According to r2SCAN, Mn2Pd5Zn [Pbam] has a largest atomic moment of 4.14 μB, a magnetisation of 0.90 T, a size of the spin polarisation at Fermi level of 8 % and a lead of parallel spins over the best other order of 45 meV per magnetic atom.
At the r2SCAN+U level, LiMn2P5O16 [Pc] (remark: the magnetic order is undecided) shows a largest atomic moment of 3.35 μB, a magnetisation of 0.31 T and a lead of parallel spins over the best other order of 0.0 meV per magnetic atom.